First-principles data

ZrBa6O8 (Fm-3m, No. 225) by r2SCAN, of the electrons alone, at long wavelengths → optical anisotropy Δn 0.000, optical refractive index 1.916
ZrNd2CaN4 (Fmm2, No. 42) by r2SCAN, of the electrons alone, at long wavelengths → optical anisotropy Δn 0.120, optical refractive index 2.854
K2Cd2Ge2O7 (C2221) by PBE0, of the electrons alone, at long wavelengths → optical anisotropy Δn 0.031, optical refractive index 1.691
Ga2TeSe2 (I41md, No. 109) by r2SCANh, of the electrons alone, at long wavelengths → optical anisotropy Δn 0.086, optical refractive index 2.449